With GGA-PBEsol, we obtain for tin incorporated on the copper sublattice (SnCu) in Cu2SiS3 [Cmc21, No. 36] (1-in-12 replacement) a total magnetic moment per cell of 0.936 μ_B and a maximum spin magnetic moment on a single atom of 0.162 μ_B.
Calculations on a sheet of Li2SeI6 [R-3] (3 layers) with DFT-LDA yield an ionization potential (IP) of 6.47 eV.
Calculations on the (010) surface of Pd4Cu5 [Immm] (8.0 Å film) with HSE yield a theoretical E_gap of 0.00 eV.
With rev-vdW-DF2, we obtain for a neutral Te vacancy (site 3 of 6) in Cd8SSeTe6 [R3m] (48-atom cell, from the pure elements) (remark: doubtful: it includes the strain energy of another functional's geometry) a formation enthalpy of 2.01 eV.
Calculations on BaCeN2(11-20) surface [P63/mmc, No. 194] (3.6 Å slab) with GGA-PBEsol (remark: doubtful: this method may have relaxed the cell to another structure than the given one) yield an electron affinity χ of 1.20 eV.
With HSEsol, we obtain for the (110) surface of MnCoGa [I4mm] (10.4 Å film) (remark: doubtful: the run may have ended in a false, metastable or unconverged electronic or spin state) an electronic density of states near the Fermi level (within about 0.2 eV) of 0.253 states/eV per atom, a spin polarization near E_F of 29.80 % and a maximum spin magnetic moment on a single atom of 3.945 μ_B.
With GGA-PBEsol, we obtain for CsKSiH6(110) surface [F-43m, No. 216] (8.6 Å slab) an ionization potential (IP) of 4.31 eV.
Calculations on Y2FeAl2Ga4 [I4/mmm, No. 139] with r²SCAN yield an E_form of -0.51 eV per atom.
Calculations on Mg3Sc4Hf [P4/mmm, No. 123] with r²SCAN+SOC yield an electronic density of states near the Fermi level (within about 0.2 eV) of 0.936 states/eV per atom.
Calculations on Hf6C3N2O [C2/m, No. 12] with r²SCAN yield an a-axis length of 14.17 Å, a length of lattice vector b of 3.238 Å, a c lattice constant of 6.503 Å, a mass density of 13.17 g/cm^3, an avg. NN distance r_NN of 2.264 Å and a β (conventional cell) of 103.5 degrees.
Calculations on WC-type NbN with vdW-DF3-opt1 yield an electronic density of states near the Fermi level (within about 0.4 eV) of 0.158 states/eV per atom.
With HSE, we obtain for bismuth incorporated on the titanium sublattice (BiTi) in NiCr2TiO6 [R3, No. 146] (1-in-4 replacement) an energy of substitution of 8.21 eV.
Calculations on germanium incorporated on the gallium sublattice (GeGa) in MAX-phase Ta2GaC (1-in-8 replacement) with HSE yield an electronic density of states near the Fermi level (within about 0.4 eV) of 0.298 states/eV per atom.
With r²SCAN, we obtain for a neutral Sb-on-Ga antisite (site 4 of 4) in In4Ga4As3Sb5 [P1] (32-atom cell) an average outward movement of the atoms coordinating the defect site of 0.264 Å and a max. displacement of host atoms of 0.310 Å.
With r²SCAN, we obtain for Hf2Rh6C(111) surface [Fm-3m, No. 225] (13.7 Å slab) an E_surf of 2.46 J m⁻².
With GGA-PBEsol, we obtain for the (10-10) surface of ScAuIn [P63/mmc] (12.4 Å film) an E_vac − E_F of 3.15 eV.
With GGA-PBEsol, we obtain for a neutral tantalum vacancy (VTa) in TaFePt2 [P4/mmm, No. 123] (32-atom supercell, elemental reference states) a formation enthalpy of 2.29 eV.
Calculations on the (11-20) surface of Hf4GaSnN2 [P-6m2] (8.0 Å film) with r²SCAN yield an E_vac − E_F of 3.46 eV.
With GGA-PBEsol, we obtain for a neutral antimony antisite on the indium site (SbIn) (next to 3 P and 1 Sb) in In5AlP4Sb2 [Pmm2, No. 25] (24-atom supercell, elemental reference states) a formation enthalpy of 1.73 eV.
With HSE, we obtain for Ba6O5F(010) surface [C2/m, No. 12] (5.8 Å slab) (remark: doubtful: it includes the strain energy of another functional's geometry) an E_surf of 1.05 J m⁻².
With optPBE-vdW, we obtain for a neutral tantalum vacancy (VTa) in La2TaN3O [Immm, No. 71] (supercell of 35 atoms) (remark: doubtful: the moment doesn't fit the electron count, so bands are partly filled on this k-mesh) a total magnetic moment per cell of 2.068 μ_B and a maximum spin magnetic moment on a single atom of 0.392 μ_B.
With GGA-PBEsol, we obtain for a (010) film of Sc2NiAs (about 9 Å thick (on the ordered crystal's own axes), with Pd for the outermost Ni) an avg. NN distance r_NN of 2.589 Å, a vertical distance between the top and bottom atoms of 7.630 Å and a substituent–host NN distance in the slab of 2.562 Å.
With HSE, we obtain for AuCoS2(11-20) surface [R-3m, No. 166] (10.0 Å slab) a theoretical min. direct gap of 1.444 eV.
With GGA-PBEsol, we obtain for a thin film exposing the (001) face of Ta2Pt4Ni3 (roughly 8 angstroms thick, using the ordered phase's crystallographic axes, outermost nickel atoms replaced by ruthenium) an electronic density of states near the Fermi level (within about 0.2 eV) of 1.243 states/eV per atom.
Calculations on a neutral indium antisite on the silver site (InAg) in YScAgIn [F-43m, No. 216] (supercell of 32 atoms) with optB88-vdW yield an electronic density of states near the Fermi level (within about 0.4 eV) of 0.864 states/eV per atom.
With GGA-PBEsol, we obtain for a neutral nickel vacancy (VNi) in IrNi2Ge [P4/mmm, No. 123] (supercell of 32 atoms) an electronic density of states near the Fermi level (within about 0.4 eV) of 0.940 states/eV per atom.
With SevenNet-l3i5 (machine-learned potential), we obtain for Sr2AlO4(100) surface [I4/mmm, No. 139] (9.4 Å slab) an E_surf of 0.94 J m⁻².
Calculations on the (100) surface of RuRh2Pt [I-4m2] (3.8 Å film) with r²SCAN+SOC yield an E_vac − E_F of 5.27 eV.
Calculations on a neutral P vacancy (next to 7 Mg) in CaMg5P4 [P-3m1] (40-atom cell, from the pure elements) with HSE (remark: doubtful: it includes the strain energy of another functional's geometry) yield a formation enthalpy of 3.49 eV.
Calculations on AmCl3(0001) surface [P63/m, No. 176] (8.2 Å slab) with HSE03 yield an ionization potential (IP) of 7.43 eV.
With GGA-PBEsol, we obtain for SrCuGe2 [P21/m, No. 11] an a-axis length of 4.412 Å, a length of lattice vector b of 4.120 Å, a c lattice constant of 9.130 Å, a mass density of 6.114 g/cm^3, an avg. NN distance r_NN of 2.631 Å and an average bond length from Ge to its 3 closest atoms of 2.481 Å.
With MACE-MPA-0 (machine-learned potential), we obtain for cobalt incorporated on the palladium sublattice (CoPd) (10-fold site) in Ca2Pd6Sb [C2/m, No. 12] (1-in-24 replacement) an energy of substitution of 1.17 eV.